At the r²SCAN level, BaGdLuO₄ (No. 63) shows a ΔEf of -3.49 eV atom⁻¹.
In experiments on CaSiO2(OH)2 (tobermorite), the density is 2.44 g/cm³. At the r²SCAN+rVV10 level, CaSiO₂(OH)₂ (No. 43) shows a density of 2.88 g/cm^3, a ΔE vs. competing phases of 95 meV per atom and a crystal binding energy relative to isolated atoms of 5.28 eV atom⁻¹.
According to r²SCAN+rVV10, CdNi(CN)2 (Cm) has a density of 4.40 g/cm^3, a ΔE vs. competing phases of 419 meV per atom, a crystal binding energy relative to isolated atoms of 4.85 eV atom⁻¹ and a DOS(EF) of 0.21 per eV per atom.
At the r²SCAN+rVV10 level, Cr₂O₅ (No. 59) shows a shear modulus G of 36 GPa and an elastic modulus (E) of 89 GPa.
According to r²SCAN, Hf₃Ni₃Sb₄ (No. 220) has a density of 10.76 g/cm^3 and a crystal binding energy relative to isolated atoms of 4.93 eV atom⁻¹.
At the r²SCAN level, Mn3Si (Pm-3m) shows a noncollinear stabilization energy relative to the most stable collinear configuration of 89.3 meV per magnetic atom, a frozen-geometry noncollinear (NCL) energy gain of 83.9 meV per magnetic atom, an energy gain ΔE of the lowest spin order identified, collinear or noncollinear, vs. the candidate's own order of 89.3 meV per magnetic atom, an angle between the nearest non-collinear spins of 105 deg, a resultant moment per magnetic site with spin orientations relaxed of 1.26 μ_B and a magnetisation μ₀M with spins free to rotate of 0.86 T.
According to r²SCAN, Nb₃CN₂ (No. 193) has a magnetization M of 0.00 μB/atom.
At the r²SCAN level, ZrBe₂ (No. 191) shows a bulk modulus K of 123 GPa.
At the r²SCAN level, CaCdCr₄Te₈ (No. 216) shows a density of 5.52 g/cm^3, a ΔE vs. competing phases of 78 meV per atom and a crystal binding energy relative to isolated atoms of 3.13 eV atom⁻¹.
According to HSE06, KCaMoF₅ (No. 47) has a computed minimum direct energy gap of 2.48 eV and a density of 2.77 g/cm^3.
According to PBE, Cs₈Te (No. 225) (no spin) has a computed band gap Eg of 0.00 eV.
At the r²SCAN+U level, Ba₂MnSbO₆ (No. 166) shows a density of 6.25 g/cm^3 and a ΔE vs. competing phases of 12 meV per atom.